## Si4O5N2 glass, reaction Si-N + NH3 → Si-NH2 + H-N of one molecule with one Si-N bond, attack at the Si of one SiN4 unit, 1.71 Å bond taken as typical, leaving N shared by 3 Si at 113° and 129° to this bond
rev-vdW-DF2 on r²SCAN+rVV10 geometries results
remark: not checked against measurements; a learned potential made the glass; other bonds change too
energy of the molecular precursor state relative to the gas-phase molecule plus the empty glass: 0.91 eV

## porous OSG (SiCOH) network of composition Si27C18O45H54 with three Si atoms for every two methyl groups, reaction Si-CH3 + H2O → Si-OH + CH4 of one molecule with one Si-CH3 bond, 1.84 Å bond selected for a low-energy activated complex, first shell of 3 O and 1 C for the attacked Si, 3 H and 1 Si for the leaving C, Si–C–neighbor angles 110°, 111°, 111°
r²SCAN on r²SCAN+rVV10 geometries results
remark: not checked against measurements; the glass is a bond-switching model; includes a lasting rearrangement of the glass
energy of the molecular precursor state relative to the gas-phase molecule plus the empty glass: -0.25 eV

## amorphous SiBCN with 8% H (modelled as Si28B24N54C8H10), reaction B-N + H2 → B-H + H-N of one molecule with one B-N bond, at one 1.46 Å bond picked for a low transition state, with the attacked B bonded to 1 N and 2 C, and the leaving N to 1 B and 2 Si at angles of 98° and 130° to the bond
r²SCAN+rVV10 results
remark: not checked against measurements; the glass is a bond-switching model; this glass's gap and easiest reactions may be those of defects
energy of the molecular precursor state relative to the gas-phase molecule plus the empty glass: -0.16 eV

## a-SiCN:H with 39 at.% H (modeled as Si36N22C28H54), reaction Si-H + NH3 → Si-NH2 + H2 of one molecule with one Si-H bond, attack at Si bearing 1 H and 3 C, leaving H attached to 1 Si, one 1.49 Å bond chosen as representative
rev-vdW-DF2 on r²SCAN+rVV10 geometries results
remark: not checked against measurements; the glass is a bond-switching model
energy of the molecular precursor state relative to the gas-phase molecule plus the empty glass: 0.01 eV

## Al3O3N glass, reaction Al-N + H2O → Al-OH + H-N of one molecule with one Al-N bond, at one 1.87 Å Al–N bond selected for a low transition-state energy, attacked Al coordinated by 3 O and 1 N, leaving N by 4 Al at 87°, 116° and 129° to that bond
r²SCAN+rVV10 results
remark: not checked against measurements; a learned potential made the glass; other bonds change too; the search is unsure in glasses with a metal
energy of the molecular precursor state relative to the gas-phase molecule plus the empty glass: -0.20 eV

## borophosphosilicate glass (BPSG) with 3 B and 2 P atoms per 14 Si atoms (Si28B6P4O75 cell), reaction P-O + HF → P-F + H-O of one molecule with one P-O bond, at one 1.57 Å bond picked for a low transition state and for a low product, with the attacked P bonded to 4 O, and the leaving O to 1 P and 1 Si at an angle of 151° to the bond
PBE0-D3(BJ) on r²SCAN+rVV10 geometries results
remark: not checked against measurements; the glass is a bond-switching model
energy of the molecular precursor state relative to the gas-phase molecule plus the empty glass: -0.60 eV

## F-doped silicon oxide (SiOF) with 7 at.% F (amorphous Si36F8O68 model), reaction Si-O + H2O → Si-OH + H-O of one molecule with one Si-O bond, one bond chosen as representative, 1.62 Å long, coordination 4 O at the attacked Si and 2 Si at the leaving O, angle at that O 135°
PBE0-D3(BJ) on r²SCAN+rVV10 geometries results
remark: not checked against measurements; the glass is a bond-switching model
energy of the molecular precursor state relative to the gas-phase molecule plus the empty glass: -0.39 eV

## amorphous SiOₓ with x = 1.75 (modelled as Si40O70), reaction Si-O + H2O → Si-OH + H-O of one molecule with one Si-O bond, at one 1.62 Å bond picked as typical, with the attacked Si bonded to 4 O, and the leaving O to 2 Si at an angle of 127° to the bond
PBE0-D3(BJ) on r²SCAN+rVV10 geometries results
remark: not checked against measurements; the glass is a bond-switching model
energy of the molecular precursor state relative to the gas-phase molecule plus the empty glass: -0.35 eV

## a-SiOₓ (x = 1.5, Si44O66 model), reaction Si-Si + HF → Si-F + H-Si of one molecule with one Si-Si bond, one typical site, d(Si–Si) = 2.33 Å, attacked Si bound to 1 O + 3 Si, leaving Si to 3 O + 1 Si, ∠(attacked–leaving–neighbor) = 105°, 110°, 115°
r²SCAN+rVV10 results
remark: not checked against measurements; the glass is a bond-switching model
energy of the molecular precursor state relative to the gas-phase molecule plus the empty glass: -0.03 eV

## phosphosilicate glass (PSG) with P:Si = 1:8 (Si32P4O74 model), reaction P-O + H2 → P-H + H-O of one molecule with one P-O bond, at one 1.58 Å bond of the attacked PO4 unit, selected for low transition-state energy, the leaving O bridging 1 P and 1 Si at an angle of 143°
r²SCAN on r²SCAN+rVV10 geometries results
remark: not checked against measurements; the glass is a bond-switching model
energy of the molecular precursor state relative to the gas-phase molecule plus the empty glass: 0.07 eV

## amorphous carbon-doped silicon oxide (SiCOH) with a methyl/Si molar ratio of unity (represented by Si22C22O33H66), reaction Si-CH3 + HCl → Si-Cl + CH4 of one molecule with one Si-CH3 bond, for one 1.85 Å Si–C bond selected for low product energy, attacked Si coordinated by 2 O and 2 C, leaving C by 3 H and 1 Si, at 110°, 111° and 112° to the breaking bond
PBE0-D3(BJ) on r²SCAN+rVV10 geometries results
remark: not checked against measurements; the glass is a bond-switching model
energy of the molecular precursor state relative to the gas-phase molecule plus the empty glass: 0.08 eV

## amorphous SiO2 with one OH group to six Si (modelled as Si36O75H6), reaction Si-OH + NH3 → Si-NH2 + H2O of one molecule with one Si-OH bond, at one 1.61 Å bond picked for a low transition state, with the attacked Si bonded to 4 O, and the leaving O to 1 H and 1 Si at an angle of 125° to the bond
PBE0-D3(BJ) on r²SCAN+rVV10 geometries results
remark: not checked against measurements; the glass is a bond-switching model; other bonds change too
energy of the molecular precursor state relative to the gas-phase molecule plus the empty glass: -0.29 eV

## CaMgSi2O6 glass, reaction Mg-O + H2O → Mg-OH + H-O of one molecule with one Mg-O bond, at one 2.01 Å bond picked as typical, with the attacked Mg bonded to 6 O, and the leaving O to 1 Si, 2 Mg and 1 Ca at angles of 100°, 110° and 126° to the bond
PBE0-D3(BJ) on r²SCAN+rVV10 geometries results
remark: not checked against measurements; a learned potential made the glass; other bonds change too; the search is unsure in glasses with a metal
energy of the molecular precursor state relative to the gas-phase molecule plus the empty glass: 0.09 eV

## amorphous Si2N2O, reaction Si-N + HF → Si-F + H-N of one molecule with one Si-N bond, at one 1.73 Å bond picked for a low transition state, with the attacked Si bonded to 3 O and 1 N, and the leaving N to 3 Si at angles of 116° and 123° to the bond
PBE0-D3(BJ) on r²SCAN+rVV10 geometries results
remark: not checked against measurements; a learned potential made the glass
energy of the molecular precursor state relative to the gas-phase molecule plus the empty glass: -0.17 eV

## a-SiCN:H with 21 at.% H (modeled as Si46N32C26H28), reaction Si-N + H2O → Si-OH + H-N of one molecule with one Si-N bond, at one 1.79 Å bond picked for a low transition state and for a low product, with the attacked Si bonded to 1 H and 3 N, and the leaving N to 3 Si at angles of 89° and 120° to the bond
PBE0-D3(BJ) on r²SCAN+rVV10 geometries results
remark: not checked against measurements; the glass is a bond-switching model; this glass's gap and easiest reactions may be those of defects
energy of the molecular precursor state relative to the gas-phase molecule plus the empty glass: -0.65 eV

## amorphous Si42C10O64 cell representing H-free SiOC with 9 at.% C, reaction Si-O + H2O → Si-OH + H-O of one molecule with one Si-O bond, for one representative 1.63 Å Si–O bond, attacked Si coordinated by 3 O and 1 C, leaving O by 2 Si, Si–O–Si angle 139°
r²SCAN on r²SCAN+rVV10 geometries results
remark: not checked against measurements; the glass is a bond-switching model; other bonds change too
energy of the molecular precursor state relative to the gas-phase molecule plus the empty glass: 0.68 eV

## non-crystalline SiC hydrogenated to 42 at.% H (cell formula Si40C44H60), reaction Si-H + H2 → Si-H + H2 of one molecule with one Si-H bond, single site chosen for low TS energy, bond length: 1.47 Å, attacked Si coordination: 1 H + 3 C, leaving H coordination: 1 Si
r²SCAN+rVV10 results
remark: not checked against measurements; the glass is a bond-switching model
energy of the molecular precursor state relative to the gas-phase molecule plus the empty glass: 0.00 eV

## non-crystalline SiOCN with 11 atom % H (represented by Si40O40N18C10H14), reaction Si-N + HF → Si-F + H-N of one molecule with one Si-N bond, for one 1.73 Å bond between the attacked Si (bound to 3 O, 1 N) and the leaving N (bound to 1 H, 2 Si, at 116° and 116° to the bond), selected for a low-energy transition state
PBE0-D3(BJ) on r²SCAN+rVV10 geometries results
remark: not checked against measurements; the glass is a bond-switching model
energy of the molecular precursor state relative to the gas-phase molecule plus the empty glass: -0.78 eV

## Al2SiO5 glass, reaction Si-O + NH3 → Si-NH2 + H-O of one molecule with one Si-O bond, at one 1.61 Å bond of the attacked SiO4 unit, selected for low transition-state energy, the leaving O bridging 1 Si and 1 Al at an angle of 122°
rev-vdW-DF2 on r²SCAN+rVV10 geometries results
remark: not checked against measurements; a learned potential made the glass; other bonds change too; the search is unsure in glasses with a metal
energy of the molecular precursor state relative to the gas-phase molecule plus the empty glass: -0.62 eV

## a-SiN:H with 20 at.% H (Si44N62H26 model), reaction Si-H + H2O → Si-OH + H2 of one molecule with one Si-H bond, for a single 1.48 Å bond judged typical, the attacked silicon binding hydrogen at 1.48 Å and three nitrogen atoms at 1.74, 1.75 and 1.78 Å, the leaving hydrogen binding 1 Si
PBE0-D3(BJ) on r²SCAN+rVV10 geometries results
remark: not checked against measurements; the glass is a bond-switching model
energy of the molecular precursor state relative to the gas-phase molecule plus the empty glass: -0.66 eV

## La2Si2O7 glass, reaction La-O + H2O → La-OH + H-O of one molecule with one La-O bond, for one 2.75 Å bond chosen for a low-energy transition state, attacked La bonded to 8 O, leaving O bonded to 1 Si and 2 La at 92° and 98° to that bond
r²SCAN on r²SCAN+rVV10 geometries results
remark: not checked against measurements; a learned potential made the glass; other bonds change too; the search is unsure in glasses with a metal
energy of the molecular precursor state relative to the gas-phase molecule plus the empty glass: -0.67 eV

## normal-density amorphous SiO2 generated by bond switching, reaction Si-O + NH3 → Si-NH2 + H-O of one molecule with one Si-O bond, one bond chosen as representative, 1.62 Å long, coordination 4 O at the attacked Si and 2 Si at the leaving O, angle at that O 157°
r²SCAN on r²SCAN+rVV10 geometries results
remark: not checked against measurements; the glass is a bond-switching model
energy of the molecular precursor state relative to the gas-phase molecule plus the empty glass: -0.01 eV

## hybrid organosilica glass (SiCOH) with CH2 substituted for one in four bridging oxygens (simulation cell Si32C16O48H32), reaction Si-C + H2 → Si-H + H-C of one molecule with one Si-C bond, 1.86 Å bond selected for a low-energy activated complex, first shell of 1 O and 3 C for the attacked Si, 2 H and 2 Si for the leaving C, Si–C–neighbor angles 99°, 107°, 132°
r²SCAN+rVV10 results
remark: not checked against measurements; the glass is a bond-switching model
energy of the molecular precursor state relative to the gas-phase molecule plus the empty glass: -0.01 eV

## amorphous HfO2, reaction Hf-O + CH3OH → Hf-OCH3 + H-O of one molecule with one Hf-O bond, at one 2.2 Å bond picked as typical, with the attacked Hf bonded to 8 O, and the leaving O to 3 Hf at angles of 103° and 144° to the bond
PBE0-D3(BJ) on r²SCAN+rVV10 geometries results
remark: not checked against measurements; a learned potential made the glass; other bonds change too; the search is unsure in glasses with a metal
energy of the molecular precursor state relative to the gas-phase molecule plus the empty glass: 2.14 eV

## a-Si:H (10% H, H12Si108 cell), reaction Si-H + H2 → Si-H + H2 of one molecule with one Si-H bond, at one 1.5 Å bond picked for a low product, with the attacked Si bonded to 1 H and 3 Si, and the leaving H to 1 Si
r²SCAN on r²SCAN+rVV10 geometries results
remark: not checked against measurements; a learned potential made the glass; some cells of the glass have a lower form; counted from a lower form of the glass
energy of the molecular precursor state relative to the gas-phase molecule plus the empty glass: -0.03 eV

## Hf2Si2O5N2 glass, reaction Hf-O + HF → Hf-F + H-O of one molecule with one Hf-O bond, single bond of length 2.04 Å chosen for a low saddle-point energy, nearest neighbours 2 N and 3 O for the attacked Hf and 3 Hf for the leaving O, angles to the bond at the latter 100° and 143°
r²SCAN+rVV10 results
remark: not checked against measurements; a learned potential made the glass; the search is unsure in glasses with a metal
energy of the molecular precursor state relative to the gas-phase molecule plus the empty glass: -0.89 eV

## AlN glass, reaction Al-N + H2 → Al-H + H-N of one molecule with one Al-N bond, for one 1.9 Å Al–N linkage taken as typical, its attacked Al having 4 bonds to N and its outgoing N bridging 4 Al at 112°, 116° and 121° to the linkage
r²SCAN+rVV10 results
remark: not checked against measurements; a learned potential made the glass; the search is unsure in glasses with a metal
energy of the molecular precursor state relative to the gas-phase molecule plus the empty glass: 1.18 eV

## Zr2Al2O7 glass, reaction Al-O + H2O → Al-OH + H-O of one molecule with one Al-O bond, at a 1.81 Å scissile bond chosen as representative, where the attacked aluminum has 5 O ligands and the leaving oxygen binds 1 Al and 2 Zr at 112° and 133° to the bond
rev-vdW-DF2 on r²SCAN+rVV10 geometries results
remark: not checked against measurements; a learned potential made the glass; other bonds change too; the search is unsure in glasses with a metal
energy of the molecular precursor state relative to the gas-phase molecule plus the empty glass: 0.85 eV

## MgSiO3 glass, reaction Si-O + H2O → Si-OH + H-O of one molecule with one Si-O bond, one scissile bond (1.6 Å, chosen for a low TS), attacked Si center bound to 4 O, leaving-group O to 1 Si and 3 Mg at 116°, 118° and 139° to the scissile bond
PBE0-D3(BJ) on r²SCAN+rVV10 geometries results
remark: not checked against measurements; a learned potential made the glass; other bonds change too; the search is unsure in glasses with a metal; counted from a lower form of the glass
energy of the molecular precursor state relative to the gas-phase molecule plus the empty glass: -1.18 eV

## Zn2SiO4 glass, reaction Zn-O + H2O → Zn-OH + H-O of one molecule with one Zn-O bond, single representative site, r(Zn–O) = 1.9 Å, 4 O on the attacked Zn, 1 Si + 2 Zn on the leaving O, angles to the bond 113°/119°
rev-vdW-DF2 on r²SCAN+rVV10 geometries results
remark: not checked against measurements; a learned potential made the glass; other bonds change too; the search is unsure in glasses with a metal; includes a lasting rearrangement of the glass
energy of the molecular precursor state relative to the gas-phase molecule plus the empty glass: -0.09 eV

## amorphous HfSiO4, reaction Si-O + H2 → Si-H + H-O of one molecule with one Si-O bond, at one 1.65 Å bond picked as typical, with the attacked Si bonded to 4 O, and the leaving O to 1 Si and 2 Hf at angles of 95° and 127° to the bond
r²SCAN+rVV10 results
remark: not checked against measurements; a learned potential made the glass; the search is unsure in glasses with a metal
energy of the molecular precursor state relative to the gas-phase molecule plus the empty glass: -0.08 eV